Crystal; Symmetry; Case; Theory; Remark; Result
ScGa4N5; Pmn21; no spin; r²SCAN; -; "density 5.68 g cm⁻³; cohesive energy Ec 4.85 eV atom⁻¹"
SnPO3Cl3; P-1; -; HSE06; -; theoretical electronic band gap 4.96 eV
Tl₂RaGeTe₄; I-42m; -; HSE06; -; theoretical minimum vertical gap between the valence and conduction bands 1.07 eV
Cr₂Ge₃O₁₀; Cm; -; r2SCAN+rVV10; -; FM stabilisation energy against the most favourable competing order 10 meV per magnetic atom
LiBe₄P₃; R-3m; -; r²SCAN; -; "density 2.12 g cm⁻³; energy relative to competing phases 15 meV/atom; cohesive energy Ec 3.81 eV atom⁻¹"
MgSn₁₈S₄₁; P1; -; r2SCAN+rVV10; -; "modulus of rigidity 18 GPa; modulus of elasticity 44 GPa"
WRh₃As₅; P2₁; -; r2SCAN+rVV10; -; mean atomic volume 16.3 Å^3/atom
Mn4NbN4; P-42m; -; r²SCAN; the magnetic order is undecided; "maximum magnetic moment on an individual atom 3.58 Bohr magnetons; saturation magnetisation μ_0M_s 0.00 T; magnitude of the spin polarisation of the Fermi-level density of states 0.00 %"
SrSc₃As₃; P3m1; -; r²SCAN; the magnetic order is undecided; "maximum magnetic moment on an individual atom 0.10 Bohr magnetons; saturation magnetisation μ_0M_s 0.01 T; magnitude of the spin polarisation of the Fermi-level density of states 5 %"
Ca₂CdO₃; I4/mmm; -; r2SCAN+rVV10; -; "density 4.99 g cm⁻³; energy relative to competing phases 1 meV/atom; cohesive energy Ec 5.02 eV atom⁻¹"
KMgSb; P4/nmm; -; a fit to the RPA's screening (on r2SCAN's bands); -; inverse screening length 1.09 Å⁻¹
ZrMoO₄; P2₁/c; -; r²SCAN; -; "density 5.85 g cm⁻³; cohesive energy Ec 6.67 eV atom⁻¹; total DOS at the Fermi energy 0.082 per eV per atom"